Simulation summary

r2SCAN+U run on NaMn2O4 in Imma (remark: the magnetic order is undecided) finished: largest atomic moment = 3.44 μB, magnetisation = 1.04 T, lead of parallel spins over the best other order = 1 meV per magnetic atom
r2SCAN+rVV10 run on sodium nickel fluoride NaNi2F8 in No. 2 (remark: the magnetic order is undecided) finished: largest atomic moment = 0.84 μB, magnetisation = 0.09 T, lead of parallel spins over the best other order = 0.0 meV per magnetic atom